Computed values

At the r2SCAN meta-GGA level, the Si adatom on the MnP-type RhSi(001) surface with Si termination (ideal cut, lowest-energy termination) (remark: not checked against measurements; its lowest form is Si vacancy plus 2 × Si adatom; a lower form of the defect may exist; this ideal face wouldn't be stable in equilibrium) shows a 300 °C effective formation energy referred to the bulk crystal at stoichiometry of -0.37 eV.